Calculated properties

Compound & System & Method & Remark & Result \\
\hline
amorphous InGaZnO4 of low density (5.24 g/cm³) & In atom (neighbours O at 2.09, 2.09, 2.15, 2.15 and 2.25 Å; nearest metal Ga at 2.88 Å; 4.61 Å from the defect) at an O vacancy holding one H (charge 0; as H on metal; the missing O was bonded to 2 In and 2 Zn; nearest metals Zn at 1.8 Å, Zn at 2.0 Å, Ga at 3.3 Å, In at 3.3 Å and In at 3.4 Å) & LAK on r2SCAN geometries & a learned potential made the glass; it may ionize in a larger cell; this form is never the stable one in HSE06 & s-orbital spin population in the atom's PAW sphere 0.002 electrons; α minus β p-electron population in the atom's PAW sphere -0.002 electrons; d contribution to the atomic spin moment inside the PAW sphere 0.002 electrons \\
amorphous Ga-Zn mixed oxide with a molar Ga-to-Zn ratio of 2:1 & Ga atom (neighbours O at 1.86, 1.87, 1.87 and 1.88 Å; nearest metal Zn at 2.83 Å; 4.24 Å from the defect) at an O vacancy holding one H (charge 0; as H on metal; the missing O was bonded to 2 Ga and 1 Zn; nearest metals Zn at 1.7 Å, Ga at 1.8 Å, Ga at 2.2 Å, Zn at 3.8 Å and Zn at 3.8 Å) & LAK on r2SCAN geometries & a learned potential made the glass; the structure isn't a minimum in HSE06; it may ionize in a larger cell; this form is never the stable one in HSE06 & s-orbital spin population in the atom's PAW sphere 0.007 electrons; α minus β p-electron population in the atom's PAW sphere 0.004 electrons; d contribution to the atomic spin moment inside the PAW sphere 0.001 electrons \\
amorphous In-Ga-Zn oxide (In:Ga:Zn = 2:3:1) & O atom (neighbours Ga at 1.86 Å (which has 4 O), In at 2.10 Å (4 O), In at 2.27 Å (6 O); 3.09 Å from the defect) at an O vacancy with one H 3.0 Å away (charge 0; as H on metal; the missing O was bonded to 2 In, 1 Ga and 1 Zn; the metals nearest to the vacant site are In at 1.9 Å, In at 2.0 Å, In at 2.6 Å, In at 2.9 Å and In at 3.4 Å) & LAK on r2SCAN geometries & a learned potential made the glass; the structure isn't a minimum in HSE06; this form is never the stable one in HSE06 & s-orbital spin population in the atom's PAW sphere 0.008 electrons; α minus β p-electron population in the atom's PAW sphere 0.091 electrons \\
amorphous mixed oxide of indium, gallium and zinc in the atomic proportions 1:3:6 & Zn atom (neighbours O at 1.91, 1.93, 2.07 and 2.11 Å; nearest metal Zn at 2.88 Å; 6.22 Å from the defect) at an O vacancy holding one H (charge 0; as H on metal; the missing O was bonded to 1 In, 1 Ga and 2 Zn; nearest metals Ga at 1.9 Å, Zn at 2.0 Å, Zn at 2.3 Å, In at 2.8 Å and Ga at 3.6 Å) & HSE06 on r2SCAN geometries & a learned potential made the glass; it may ionize in a larger cell; this form is never the stable one in HSE06 & s-orbital spin population in the atom's PAW sphere 0.006 electrons; α minus β p-electron population in the atom's PAW sphere 0.007 electrons; d contribution to the atomic spin moment inside the PAW sphere 0.002 electrons \\
amorphous mixed oxide of indium, gallium and zinc in the atomic proportions 1:2:1 & O atom (neighbours In at 2.11 Å (which has 5 O), Zn at 2.13 Å (5 O), In at 2.16 Å (5 O), In at 2.23 Å (6 O); 3.18 Å from the defect) at an O vacancy holding one H (charge 0; as H on metal; the missing O was bonded to 1 In, 2 Ga and 1 Zn; nearest metals Ga at 1.8 Å, In at 1.9 Å, Zn at 2.6 Å, Ga at 2.6 Å and In at 3.6 Å) & HSE06 on r2SCAN geometries & a learned potential made the glass; this form is never the stable one in HSE06 & s-orbital spin population in the atom's PAW sphere 0.003 electrons; α minus β p-electron population in the atom's PAW sphere 0.049 electrons \\
amorphous Ga-Zn mixed oxide with a molar Ga-to-Zn ratio of 5:1 & Ga atom (neighbours O at 1.88, 1.93, 2.04 and 2.19 Å; H at 1.71 Å; nearest metal Ga at 2.67 Å; 1.71 Å from the defect) at an O vacancy holding one H (charge 0; as H on metal; the missing O was bonded to 2 Ga and 1 Zn; nearest metals Ga at 1.8 Å, Zn at 2.0 Å, Ga at 2.2 Å, Ga at 2.6 Å and Ga at 2.8 Å) & LAK on r2SCAN geometries & a learned potential made the glass; it may ionize in a larger cell; this form is never the stable one in HSE06 & s-orbital spin population in the atom's PAW sphere 0.019 electrons; α minus β p-electron population in the atom's PAW sphere 0.021 electrons; d contribution to the atomic spin moment inside the PAW sphere 0.013 electrons \\
amorphous mixed oxide of indium, gallium and zinc in the atomic proportions 1:1:2 & In atom (neighbours O at 2.02, 2.11, 2.20, 2.26 and 2.28 Å; nearest metal Zn at 2.96 Å; 2.24 Å from the defect) at an O vacancy with one H 2.1 Å away (charge 0; as H on metal; the missing O was bonded to 1 In, 1 Ga and 2 Zn; the metals nearest to the vacant site are Zn at 1.6 Å, Zn at 1.9 Å, In at 2.2 Å, Ga at 3.0 Å and Ga at 3.5 Å) & r2SCAN & a learned potential made the glass; it may ionize in a larger cell; this form is never the stable one in HSE06 & s-orbital spin population in the atom's PAW sphere 0.007 electrons; α minus β p-electron population in the atom's PAW sphere 0.010 electrons; d contribution to the atomic spin moment inside the PAW sphere 0.007 electrons \\
amorphous mixed oxide of indium, gallium and zinc in the atomic proportions 10:1:1 & H atom (neighbours Ga at 1.61 Å (which has 3 O); nearest O at 2.68 and 2.79 Å) at an O vacancy holding one H (charge 0; as H on metal; the missing O was bonded to 2 In and 1 Ga; nearest metals Ga at 2.1 Å, In at 2.4 Å, In at 2.8 Å, In at 3.2 Å and In at 3.5 Å) & HSE06 on r2SCAN geometries & a learned potential made the glass; it may ionize in a larger cell; this form is never the stable one in HSE06 & s-orbital spin population in the atom's PAW sphere 0.007 electrons \\